Computed values

LiCrPO4 (Pnma) by r2SCAN+U => cell volume per atom 11 Å^3/atom
Fe2PbO5 (R-3m, #166) by the learned potential PET-OMATPES, at its own relaxed structure and not DFT's => MLIP-relaxed volume 12.48 Å^3/atom, formation energy ΔEf with structures relaxed and evaluated by a machine-learned interatomic potential -1.157 eV per atom, ΔE_MLIP vs. competing phases (all phases MLIP-relaxed) 187 meV atom⁻¹
Na2(OH)I (C2/m) by DFT-PBE => formation energy from the elements -1.3 eV per atom
Li3Cr5NbF18 (P321) by r2SCAN+U => theoretical density 3.77 g/cm³, energy above the convex hull of competing phases 55 meV atom⁻¹
ZnPb2F6 (R-3, #148) by DFT-r2SCAN => net magnetization 0.0 μ_B/atom
SnNbHfB (P-6m2, #187) by DFT-r2SCAN => rigidity modulus 89 GPa, Young's modulus E 221 GPa
CoFeRe2B2 (Pmc2_1, #26) by DFT-r2SCAN => bulk elastic modulus 301 GPa
V2Fe2PbO8F2 (C2/m, #12) by r2SCAN+U => formation energy from the elements -2.1 eV per atom